Calculated properties

At the HSE06 ΔSCF on r²SCAN+rVV10 geometries level, a C atom (in a molecule with no bond to the surface; bonded to 3 H and C; one of 2 alike) of intact adsorbed acetylacetone (enol) on a-SiO2 functionalized with OH at 4.1 groups/nm² (adsorbate coverage of 0.69 per nm²) (remark: not checked against measurements; one small patch, and a learned potential made the glass; the surface is metastable, as it has a lower form) shows a core-level shift of C 1s with respect to the C bonded to 3 H and C in gaseous acetylacetone, averaged over 2 such atoms of -0.42 eV.
At the optB88-vdW//rev-vdW-DF2 level, the reaction CH3OH* → CH3O* + H* on Ru(0001) precovered with 1.3 dmpd per nm² (1.59 nm² cell, dmpd: 2,4-dimethylpentadienyl) (remark: the same calculation in rev-vdW-DF2 missed its lab check on clean surfaces' barriers) shows an activation energy (Ea) relative to the adsorbed reactant state of 0.50 eV and an Ea of the reverse step, with the products adsorbed apart as the reference of 1.08 eV.
According to HSE06-D3(BJ)//r²SCAN+rVV10, the reaction O-H* + Sb(NMe2)3 → O-Sb(NMe2)2* + HNMe2 (first ligand exchange) on monoclinic HfO2(-111) ALD starting surface with 2.3 terminal hydroxyls and 2.3 bridging hydroxyls (OH) per nm² (1.31 nm² simulation cell) (remark: not checked against measurements) has a reactant adsorption energy (negative if bound) of -1.94 eV, a reaction energy ΔE, separated reactants → separated products of -1.95 eV, a ΔE_rxn from the separated reactants to the separated products, at the most favourable site found of -2.43 eV, a reaction energy from separated reactants to adsorbed products, before desorption of -2.12 eV and an energy cost of desorbing the gaseous product from the surface of 0.17 eV.
At the r2SCAN meta-GGA level, substitutional S on the Al site at the Σ3 (111)[1-10] symmetric tilt grain boundary of CsCl-type IrAl (solute coverage of one atom per 0.62 nm²) (remark: not checked against measurements) shows a segregation energy at the most stable site, relative to a substitutional site in bulk IrAl (negative = favorable segregation) of -1.96 eV.
According to a mean-field microkinetic model on r²SCAN+rVV10//rev-vdW-DF2 (worse than guessing on published processes), thermal ALD of NiSi on Ni/Si-terminated NiSi(111) from NiCp2, then SiH2I2 (doses: 10 Pa for 2 s then 100 Pa for 10 s, with 5 s purges) (remark: this model missed its lab check; the model has no sink for the precursor's carbon, so any that stays limits growth; some by-products' volatility is assumed; no growth of NiSi, with solid SiC favoured; that may be false, as this functional puts deposition too far uphill) has a net GPC (Si, 200 °C) of 0.020 atoms/nm².
According to DFT (PBEsol), the band of the umbrella of CH3 bonded to C (3 modes per cell) at the reacting site after the step AsH2C(CH3)3(g) → AsHC(CH3)3* + H* (at two bonded surface atoms (bare Al and bare As)) on clean AlAs(110) (1.4 nm² cell) (remark: not checked against measurements; the product may have lower forms) has an out-of-plane IR intensity per cell of 7.5 km/mol.
According to DD-PBE0 on HSE06 geometries, a nickel-on-silicon substitution in zinc-blende SiGe (an ordered alloy, charge -1, spin 1/2, about Cs symmetry, nucleus: Ni with 4 Ge at 2.29 to 2.35 Å, part of the defect and with the most spin) (remark: transition-metal guests' couplings missed their lab check; not the lowest state that a search found; not HSE06's ground state; much of the isotropic part may be the PAW potential's error; the orbital term is left out, and may be large) has an isotropic component of the nickel-61 hyperfine tensor of 15.7 MHz.
According to r2SCAN meta-GGA, the 17 non-hydroxyl O atoms (those within 4 Å of the defect) at an O vacancy holding two H (charge +2; as one H on metal and a hydroxyl; the missing O was bonded to 4 In; nearest metals In at 1.9 Å, In at 2.4 Å, In at 2.5 Å, In at 2.9 Å and Zn at 3.5 Å) in amorphous In-Zn oxide (In:Zn = 2:1) (remark: not checked against measurements; a learned potential made the glass; without the cell's charged background, about 0.2 eV higher per unit of positive charge) has an initial-state ⟨EB(defect) − EB(no defect)⟩ for the O 1s level of the same atoms of 0.17 eV.
At the HSE06 on r²SCAN geometries level, an In atom (bonded to 5 O at 2.04 to 2.18 Å) in amorphous oxide with a metal composition of In:Ga:Zn = 1:3:2 (pristine structure from quench run 8) (remark: such values missed their lab check, which had only other elements; a learned potential made the glass) shows a C_Q(¹¹⁵In) of -126 MHz.
At the PBEsol on r²SCAN+rVV10 geometries level, a free-standing wurtzite (P6_3mc) ZnO(0001) slab with 7 cation layers (2×2 cell, 2 OH⁻ on the positive face and 2 H⁺ on the negative face, 1 Mg substituting Zn per 36 Å² cell, dopants in the outermost cation layer of the negative face) (remark: not checked against measurements) shows a solution energy (taking up rock-salt MgO and giving off wurtzite ZnO) of 0.230 eV per Mg.
According to r²SCAN+rVV10, the band of the symmetric Si-C stretch of CH3 bonded to Si (mixed with the Si-C stretch of CH3 bonded to Mg and Si; one mode per cell) at the reacting site after the step SiMe3(NMe2) → SiMe3* + NMe2* on clean MgO(100) (slab model with a cell area of 1.4 nm²) (remark: such values missed their lab check in r2SCAN+rVV10; the product may have lower forms) has an ω_harm of 639 cm-1.
According to harmonic transition-state theory on rev-vdW-DF2, the reaction Al(N(CH3)2)(CH3O)* → Al(N(CH3)2)* + CH3O* on Al-terminated D023-ZrAl3(110) (remark: this method missed its lab check on barriers) has a base-10 logarithm of the forward reaction rate constant in s⁻¹ at 200 °C of 4.9, a base-10 logarithm of the forward reaction rate constant in s⁻¹ at 300 °C of 6.4, a base-10 logarithm of the forward reaction rate constant in s⁻¹ at 400 °C of 7.4 and a log10 of the backward rate constant in site⁻¹ s⁻¹ at 300 °C and unit coverages of 7.8.